First-principles data

1. AlIrY2H12 (R3m), (01-18) surface: DFT-r2SCAN E_surf 0.64 J m-2
2. Heusler AlCu2Sc: DFT-PBEsol K_0 120 GPa
3. Sn3As2 (R-3m): optB86b-vdW heat of formation -0.08 eV/atom
4. NbRuN (P4/nmm): DFT-r2SCAN calculated energy gap 0.00 eV
5. germanane (GeH) (P-3m1): r2SCAN+rVV10 average volume per atom 17.1 Å³ per atom
6. NbOI2 (C2): r2SCAN+rVV10 shear modulus μ 20 GPa, tensile modulus 50 GPa
7. In2ZnGeN4 (I-4): r2SCAN+rVV10 calculated smallest direct gap 0.68 eV
8. GaSiSe (R-3m): HSE06 with spin-orbit coupling where it matters electron effective mass m* 0.17 m₀
9. Zn8BeAs6 (P2_1): DFT-r2SCAN shear modulus μ 36 GPa, tensile modulus 92 GPa
10. Pd3Ni2O8 (R-3m): r2SCAN+U with the gap of HSE06, with independent particles k (film, λ = 365 nm) 0.18, refractive index n of the film at 365 nm 3.36
11. Sr10O(AsO4)6 (P-6): DFT-HSE06 calculated energy gap 3.48 eV
12. ThLaSbS (R3m): rev-vdW-DF2 crystal density 7.69 g/cm3, formation energy with respect to competing phases 49 meV atom⁻¹, N(E_F) 0.36 per eV per atom